## yttrium palladium phosphide Y₂Pd₃P [Fmmm]
r²SCAN results
interband ε_2 at 3 eV: 9.9
interband ε_2 at 5 eV: 7.6

## Sr-Ag-Ga compound Sr₃Ag₉Ga₂ [Immm]
r²SCAN results
interband ε_2 at 3 eV: 4.1
interband ε_2 at 5 eV: 4.0

## Sc-Hf-Rh compound ScHf₃Rh₄ [Pmmm]
r²SCAN results
interband ε_2 at 3 eV: 8.4
interband ε_2 at 5 eV: 13

## Hf-Rh-Ir-Al compound HfRhIrAl [I4̄m2]
r²SCAN results
interband ε_2 at 0.5 eV: 12
interband ε_2 at 0.75 eV: 13
interband ε_2 at 1 eV: 14
interband ε_2 at 1.25 eV: 13
interband ε_2 at 1.5 eV: 14
interband ε_2 at 2 eV: 18

## Li-Sr-Cd compound LiSr₃Cd [Cmcm]
r²SCAN results
interband ε_2 at 3 eV: 4.1
interband ε_2 at 5 eV: 1.7

## Zr-Cu-Sn compound Zr₃Cu₄Sn₄ [Immm]
r²SCAN results
interband ε_2 at 0.5 eV: 40
interband ε_2 at 0.75 eV: 26
interband ε_2 at 1 eV: 21
interband ε_2 at 1.25 eV: 17
interband ε_2 at 1.5 eV: 18
interband ε_2 at 2 eV: 23

## V2CoRh [P4/mmm]
r²SCAN results
interband ε_2 at 3 eV: 26
interband ε_2 at 5 eV: 8.9

## calcium nickel germanide Ca₂Ni₃Ge₂ [Pmma]
r²SCAN results
interband ε_2 at 0.5 eV: 54
interband ε_2 at 0.75 eV: 28
interband ε_2 at 1 eV: 25
interband ε_2 at 1.25 eV: 31
interband ε_2 at 1.5 eV: 24
interband ε_2 at 2 eV: 14